Simulation summary

GGA-PBEsol run on face-centered cubic La (remark: doubtful) finished: electronic density of states near the Fermi level (within about 0.2 eV) = 2.032 states/eV per atom, Fermi-surface average of vF = 3.895 10⁵ m/s
GGA-PBEsol run on RuNiSi2 [P4/mmm] finished: electronic density of states near the Fermi level (within about 0.2 eV) = 0.344 states/eV per atom, Fermi-surface average of vF = 4.762 10⁵ m/s, G_VRH = 80.60 GPa, E_Hill = 217.2 GPa, elastic stiffness c11 = 351.5 GPa, elastic stiffness c12 = 174.7 GPa
GGA-PBEsol run on TiTaGe₂ [P4/mmm, tetragonal] finished: electronic density of states near the Fermi level (within about 0.2 eV) = 0.586 states/eV per atom, Fermi-surface average of vF = 4.131 10⁵ m/s, G_VRH = 54.58 GPa, E_Hill = 145.3 GPa, elastic stiffness c11 = 215.8 GPa, elastic stiffness c12 = 168.9 GPa
GGA-PBEsol run on ScAuGe [P63mc], +1% biaxial strain in the (0001) plane, other dimensions held (remark: doubtful) finished: electronic density of states near the Fermi level (within about 0.2 eV) = 0.185 states/eV per atom